Computed values

optB88-vdW//rev-vdW-DF2 gives the decomposition of CoCl2* to CoCl* + Cl* on the Co/Si termination of CoSi(100) in the presence of preadsorbed cobalt (20.5 atoms/nm²) (in-plane cell area 1.17 nm²) (remark: the same calculation in rev-vdW-DF2 missed its lab check on clean surfaces' barriers) an activation barrier for the back reaction starting from separately adsorbed products of 0.13 eV, a transition-state level on the energy profile, with the gas-phase reactant as zero of -4.21 eV and a TS energy shift, covered minus clean surface, gas-referenced of -1.00 eV.